{"formula": "4H-carborundum", "case": "O–P complex (O_C–P_Si), charge-state-specific ground-state geometry", "xc": "HSE06", "remark": "the pair may not be bound; not checked against measurements", "ε(+3/+2) − E_VBM at ΔV/V = -1.5% (hydrostatic) [eV]": 0.236, "ε(+3/+2) − E_VBM at ΔV/V = +1.5% (hydrostatic) [eV]": 0.191, "(+3/+2) charge transition level above the VBM at -2% biaxial strain in the (001) plane [eV]": 0.231, "(+3/+2) charge transition level above the VBM at +2% biaxial strain in the (001) plane [eV]": 0.053, "(+3/+2) charge transition level above the VBM at -1% strain under uniaxial stress along [100], most favorable defect orientation [eV]": 0.131, "(+3/+2) charge transition level above the VBM at +1% strain under uniaxial stress along [100], most favorable defect orientation [eV]": 0.146}